vacant O site in a stack of (010)-oriented monoclinic HfO2 between TiN(001) contacts with 3.7×10¹⁴ more O atoms per cm², 4.3 angstrom from the electrode's outer atomic plane at interface no. 2, inside monoclinic HfO2, bonding partners 4 Hf, 9.4×10¹³ per square centimetre by r2SCAN (remark: one site in one model) -> electrons donated by the defect to the electrode (Bader) 1.01, closest Hf-Hf approach across the vacancy 3.74 angstrom
(Ca, Hf)-codoped w-AlN with Ca on 16.7% and Hf on 16.7% of cation sites, (0001) film, -2% biaxial strain, one Al32Ca8Hf8N48 SQS by r2SCAN+rVV10 (remark: not checked against measurements) -> static k value perpendicular to the c-axis at fixed strain 9.54, static relative permittivity εr along c at constant strain 11.64
decomposition of surface-bound CH2CHCHC to surface-bound CHCHCHC and hydrogen adatom on Ru(10-11) by optB88-vdW//rev-vdW-DF2 (remark: the same calculation in rev-vdW-DF2 missed its lab check) -> activation energy from the adsorbed reactant 0.41 eV
[Al(OH)2(H2O)3]⁺ in aqueous solution, trig. bipyramidal, 2S + 1 = 1 by B3LYP-D4/C-PCM with no outer waters -> r(O–H) for the most positive H 0.972 angstrom, vibrational zero-point energy 267.9 kJ mol⁻¹, coordination number of the Al center 5
copper (Cu) in Fm-3m, 1/2[1-10](110) slip by r2SCAN (remark: not checked against measurements) -> γus (normal relaxation only) 772 mJ/m², fractional slip displacement at the energy maximum, relaxed only along the plane normal 0.5, maximum restoring stress, relaxation along the plane normal only 9.70 GPa
amorphous Ga-Zn oxide (Ga:Zn = 1:5), O atom (bonded to 1 Ga and 2 Zn; 2.96 Å from the defect) at an O vacancy (charge 0; the missing O was bonded to 4 Zn; nearest metals Zn at 1.4 Å, Zn at 1.9 Å, Zn at 1.9 Å, Ga at 3.3 Å and Zn at 3.5 Å) by HSE06 on r2SCAN geometries (remark: such values missed their lab check; a learned potential made the glass) -> electric quadrupole coupling constant C_Q of the O-17 nucleus 3.25 MHz
vacuum-separated ZrO2 (001) slab containing 6 cation planes and constructed from the tetragonal structure (space group P42/nmc), indices based on a 3.6 × 3.6 × 5.2 Å unit cell, Cl substituted for 1 O per 26 Å² on each face, 2 Cl per O removed by one-shot HSE06 on r2SCAN+rVV10 orbitals and geometries (remark: not checked against measurements) -> energy of the parent bulk crystal relative to the bulk monoclinic (P21/c) phase 96.6 meV per cation
pristine RuAl(110), intact adsorbed Sn(NMe2)4, areal coverage of 1.00 per square nanometer by r2SCAN on r2SCAN+rVV10 geometries (remark: partly dissociated, with a bond stretched by over 18%; at best metastable, as a reacted form is lower) -> electron work function (EWF) with adsorbate 3.71 eV
yttrium nickel borocarbide (YNi2B2C) in I4/mmm, DFT-r2SCAN optimised crystal structure by PBEsol + Boltzmann transport with a constant relaxation time (remark: the same calculation in r2SCAN missed its lab check on Hall coefficients for a constant mean free path) -> weak-field ordinary Hall coefficient at 295 K with the magnetic field along the a axis -1.43 ×10⁻¹⁰ m³/C, low-field ordinary RH (295 K, H ∥ c) -2.25 ×10⁻¹⁰ m³/C, low-field ordinary Hall constant at 295 K, averaged over field directions (positive if hole-like) -1.70 ×10⁻¹⁰ m³/C
C in Fd-3m, interstitial Zn, charge -1, 1 unpaired electron, no free-carrier scattering, 1e20 defects/cm³ by PBEsol (partly with r2SCAN force constants) + T-matrix and Boltzmann transport (remark: the same calculation in r2SCAN missed its lab check on dopants that give free carriers; leaves out scattering by the defect's spin or reorientation; from a small supercell, whose images affect the defect strongly) -> κ_lat at 300 K with boundary scattering (L = 20 nm) 58.5 W/(m·K), κ_lat at 300 K with boundary scattering (L = 100 nm) 139 W/(m·K), κ_lat at 300 K with boundary scattering (L = 1000 nm) 237 W/(m·K)
P in place of one Si atom 4.1 Å below the Si-terminated NbSi2(10-12) surface by RPBE on rescaled rev-vdW-DF2 geometries (remark: the same calculation in rev-vdW-DF2 missed its lab check on pure metals) -> E_subst for P replacing Si, with μ(P) = E(PH3, gas) − (3/2)E(H2, gas) and μ(Si) = E(solid Si) per atom -0.02 eV
the reaction MoO2Br2* → MoO2Br* + Br* on Si-terminated tetragonal MoSi2(112) precovered with 12.1 O per nm², 1.24 nm² cell by harmonic transition-state theory on optB88-vdW//rev-vdW-DF2 (remark: the same calculation in rev-vdW-DF2 missed its lab check on clean surfaces' barriers; the layer has a lower arrangement that the search missed; the surface itself rearranges; the layer rearranges into a higher form than its reference, and a lower one may exist; may include a further rebuilding of the surface) -> log10 of the reactive sticking coefficient at 300 °C, neglecting site blocking by the layer -10.3
SrPt2 in Fd-3m, r2SCAN structure by LAK + Boltzmann transport with a constant mean free path (remark: not checked against measurements) -> transverse ordinary magnetoresistance Δρ/ρ0 (three-axis mean, B × mean free path = 100 T·nm) 1.4 %, transverse ordinary magnetoresistance Δρ/ρ0 (three-axis mean, B × mean free path = 1000 T·nm) 52 %, longitudinal orbital magnetoresistance Δρ/ρ at Bℓ = 100 T nm, averaged over three axes 0.76 %, longitudinal orbital magnetoresistance Δρ/ρ at Bℓ = 1000 T nm, averaged over three axes 18 %
Ga-doped wurtzite Al0.67Sc0.33N with Ga on 16.7% of cation sites, (0001) film, 0% biaxial strain, one Al24Sc16Ga8N48 SQS by PBEsol (remark: not checked against measurements) -> a-axis lattice constant 3.273 angstrom, c 5.039 angstrom
bilayer of α-In2Se3-type Ga2Se3 (fourfold side up) on α-In2Se3-type Ga2Se3 (fourfold side down) in AbBcA AbCcA stacking, atomic planes listed from the bottom, A/B/C for anions and a/b/c for cations by LDA (remark: not checked against measurements) -> energy relative to AbBcA BcAaB stacking 83.72 meV per unit cell, van der Waals gap (distance between facing atomic planes) 3.780 angstrom
wurtzite-type AlN containing Ge at 18.8% of cation sites and charge-balancing cation vacancies at 6.25% of cation sites, zero pressure, single Al36Ge9N48 SQS realization, uniform (no nucleation or domain walls) switching through the layered hexagonal structure by r2SCAN+rVV10 -> average anion displacement during polarization switching, measured against the cations 1.189 angstrom, average dynamical charge per anion along the switching path -2.99 e